Simulation summary

PBEsol gives Be3ZnSe4 (P3m1) an energy of formation of -0.73 eV/atom.

r2SCAN+rVV10 predicts that TaFeGe (P-62m) (spins ferromagnetic) (remark: doubtful: it relaxed to a cell whose proportions differ from the given one's by over 8%) has an energy of formation of -0.26 eV/atom.

LDA predicts that ZnSnO2 (I4mm) has an energy of formation of -1.54 eV/atom.

PET-OMat-S (machine-learned potential) gives TiFe3Co2 (Cmmm) an energy of formation of -0.12 eV/atom.

r2SCAN+rVV10 gives CdSnSe2 (P-6m2) an energy of formation of -0.33 eV/atom.

WC gives Pb3Zr2TiO9 (Amm2) (remark: doubtful: it includes the strain energy of another functional's geometry) an energy of formation of -2.47 eV/atom.

LDA gives HfZr2WF12 (R-3m) an energy of formation of -3.13 eV/atom.

LAK gives ordered Ta0.5Nb0.5N (Pmm2) (remark: doubtful: it includes the strain energy of another functional's geometry) an energy of formation of -1.26 eV/atom.

PBE predicts that YAlSe3 (R-3c) has an energy of formation of -1.17 eV/atom.

PBE+U gives RbBaFeO3 (Cmce) an energy of formation of -2.20 eV/atom.

PET-OMat-S (machine-learned potential) predicts that VZr2CN2 (Immm) has an energy of formation of -1.23 eV/atom.

SevenNet-l3i5 (machine-learned potential) gives antiperovskite Co3ZnC an energy of formation of -0.07 eV/atom.